First-principles data

compound	symmetry	case	theory	remark	result
amorphous SiO2 surface with 1.4 free OH/nm²	-	etch step (*O)3Si(OH) + HCl(g) → (*O)3SiCl + H2O(g) (HCl replacing OH), Si site, reactant r(Si-O) = 1.62, 1.63, 1.65, 1.66 Å, rupture of the 1.62 Å bond, A_cell = 1.45 nm²	r2SCAN+rVV10	one patch of a glass that a learned potential made; one site of one small amorphous model; the surface is metastable, as it has a lower form	length of the new Si-Cl bond in the product 2.04 Å
gas-phase electron-impact dissociative ionization YCl3(PH3) + e⁻ → Cl⁺ + YCl2(PH3) + 2e⁻	-	-	ωB97M-V//ωB97X-D3(BJ)	not checked against measurements	thermochemical threshold energy at 0 K 18.75 eV
gaseous SbH2Et⁺	-	doublet, cation of: ethyldihydridoantimony	ωB97X-D3(BJ)	-	Hirshfeld charge on the Sb atom 0.69 e; Hirshfeld charge on each lone H on the central Sb 0.04 e; Hirshfeld charge on the ethyl ligand 0.23 e; Hirshfeld spin population on the Sb atom 0.74; Hirshfeld spin population on each lone H on the central Sb 0.04; Hirshfeld spin population on the ethyl ligand 0.17
gas-phase dissociation SnH(NMe2)2 → Sn(NMe2)2 + H	-	-	B2GP-PLYP-D3(BJ)//ωB97X-D3(BJ)	not checked against measurements	bond dissociation energy at 0 K 1.02 eV
gas-phase reaction AlClF2 → AlF2 + Cl	-	-	r2SCAN+rVV10//PBE0-D3(BJ)	not checked against measurements	reaction enthalpy at 298 K 477.7 kJ/mol
gaseous Sn(NEtMe)2⁻	-	doublet, anion of: bis(ethylmethylamido)tin	ωB97X-D3(BJ)	-	zero-point energy 5.939 eV
the (122) twin boundary in monoclinic HfO2	-	-	r²SCAN	not checked against measurements	grain boundary energy 1.321 J/m²; excess volume per area 0.06 Å
dissociative attachment process e + SnH3 → H⁻ + SnH2 in the gas phase	-	-	CCSD(T)//ωB97X-D3(BJ)	not checked against measurements	thermochemical threshold energy at 0 K 1.29 eV
fourth intermediate in the aqueous cleavage of the Si-N bond of Si(NH2)F2-N(SiH3)2 (a cluster model of silicon nitride) by H3PO4	-	3 further explicit waters, etchant at 1 mol/L, associative path; at this point: adduct	B3LYP-D4/C-PCM	-	Si-N distance (bond to the leaving group) 1.960 Å
NH2/NH-terminated β-Si3N4(0001) with 6.0 NH2 nm⁻² and 6.0 NH nm⁻²	-	F atom (in F5Mo; bonded to Mo; F-Mo 1.91 Å) of the adsorbed product of the step N-H* + MoF6 → N-MoF5* + HF, at a coverage of 0.67/nm²	r2SCAN on r2SCAN+rVV10 geometries	the product may have lower forms	Bader charge of F (ground state) -0.64 e
BCl3 on a (2×2)-O overlayer at hcp hollows on Ru(0001), θ_O = 1/4 ML	-	coverage 0.99 per nm², reacted: split into BCl2 (on O and Ru) and Cl (on Ru), 1 B-Cl bond opened	r2SCAN+rVV10	not checked against measurements; other products may be lower	reactive adsorption energy from the gas (negative if exothermic) -2.85 eV
WCl6-adsorbed hydroxylated anatase TiO2 (001) surface, 4.7 terminal OH groups/nm²	-	intact molecule, surface coverage 0.78 nm^-2	r2SCAN+rVV10	the real surface's reconstruction is left out	net Bader charge on the adsorbate 0.01 e; vacuum level shift on adsorption -0.21 eV
amorphous gallium zinc oxide with an atomic Ga:Zn ratio of 2:1	-	O atom (neighbours Ga at 1.82 Å (which has 3 O), Zn at 1.96 Å (4 O), Zn at 2.15 Å (4 O), Zn at 2.26 Å (4 O); 2.37 Å from the defect) at an O vacancy (charge +1; the missing O was bonded to 2 Ga and 1 Zn; nearest metals Ga at 1.7 Å, Ga at 1.8 Å, Zn at 2.2 Å, Zn at 3.0 Å and Ga at 3.0 Å)	LAK on r2SCAN geometries	a learned potential made the glass; this form is never the stable one in HSE06	net s spin on the atom (in its PAW sphere) 0.004 electrons; net p spin on the atom (in its PAW sphere) 0.055 electrons
4H-SiC	P63mc	B on Si's site next to O on C's site, 4H polytype, charge 0, spin 1/2, on the hexagonal site of C and the quasi-cubic site of Si, about Cs symmetry, nucleus: Si with 4 C at 1.88 to 1.92 Å, 2.63 Å from the atom with the most spin	DD-PBE0 on HSE06 geometries	the isotropic part lacks core polarization	isotropic ²⁹Si hyperfine coupling a -8.53 MHz; axial ²⁹Si hyperfine coupling b (A∥ = a + 2b) -2.33 MHz
c-boron phosphide	-	B-site As (As_B), charge state +1, 1 unpaired electron, free-carrier scattering neglected, defect concentration 1 × 10²⁰ cm⁻³	PBEsol (partly with r2SCAN force constants) + T-matrix and Boltzmann transport	the same calculation in r2SCAN missed its lab check on dopants that give free carriers; leaves out scattering by the defect's spin or reorientation; from a small supercell, whose images affect the defect strongly	lattice thermal conductivity at 300 K (free paths limited by boundaries to 20 nm) 26.0 W/(m K); lattice thermal conductivity at 300 K (free paths limited by boundaries to 100 nm) 56.0 W/(m K); lattice thermal conductivity at 300 K (free paths limited by boundaries to 1000 nm) 89.4 W/(m K)
Si-site-doped SiGe (F-43m) with 8.7×10²⁰ Al atoms per cm³ (3.7% of that sublattice)	-	ordered alloy, neutral dopants in a periodic supercell, undoped r2SCAN lattice parameters, without SOC	TASK on r2SCAN geometries	not checked against measurements	Fermi level below the valence band edge (undoped host with as many holes in jellium) 0.364 eV